First-principles data

The initial uptake of MoOF4 with no inhibitor on pristine W(110) compared with an amorphous Si3N4 surface carrying 4.3 NH2 and 4.3 NH groups per nm² (at 10 Pa precursor) was studied in transition-state theory on r²SCAN+rVV10 (no better than guessing on published processes) (remark: this method missed its lab check on sticking probabilities; first steps on ideal surfaces, not a film's selectivity; one patch of a glass that a learned potential made; the slab has a lower form; this approach missed its lab check on selectivity; uptake on W(110) may be too high), where its decadic logarithm of the uptake rate ratio r(W(110))/r(Si3N4) at 250 °C equals 0.0, its decadic logarithm of the uptake rate ratio r(W(110))/r(Si3N4) at 400 °C equals 0.0 and its decadic logarithm of the uptake rate ratio r(W(110))/r(Si3N4) at 550 °C equals 0.1.